Simulation summary

PBEsol on HSE06 geometries run on α-quartz GeO2 (space group P3121), F on O's site next to Hf on Ge's site, charge 0, spin 1/2, about C1 symmetry, nucleus: Ge with 3 O at 1.75 to 1.77 Å, with the most spin (remark: this charge is never the stable one; the sign means little, as η is near 1) finished: quadrupole coupling eQVzz/h of ⁷³Ge = 14.8 MHz
PBEsol on HSE06 geometries run on monoclinic zirconium oxide, nearest-neighbor Ge_{Zr}–Ga_{Zr} pair, charge 0, spin 1/2, about C1 symmetry, nucleus: Ge with 6 O at 1.87 to 2.00 Å, part of the defect, 1.88 Å from the atom with the most spin (remark: a lower, rearranged state exists) finished: quadrupole coupling eQVzz/h of ⁷³Ge = -10.2 MHz, net spin on the atom (in its Voronoi cell) = -0.006 electrons
hybrid DFT (HSE06) run on wurtzite AlN (space group P63mc), Ge on Al's site next to Mg on Al's site, charge +1, spin 1/2, about Cs symmetry, nucleus: Ge with 4 N at 1.85 to 1.88 Å, part of the defect, 4.95 Å from the atom with the most spin finished: quadrupole coupling eQVzz/h of ⁷³Ge = 5.67 MHz, field-gradient asymmetry η = 0.36, net spin on the atom (in its Voronoi cell) = 0.001 electrons, net p spin on the atom (in its PAW sphere) = 0.001 electrons